Calculated properties

| Crystal | Symmetry | Functional | Remark | Energy of mixing ΔE_mix (reference states: GaAlN2 and InAlN2, both in space group Cm) [meV atom⁻¹] |
|---|---|---|---|---|
| InGaAl2N4 | P1 | WC | doubtful: it includes the strain energy of another functional's geometry | 11.01 |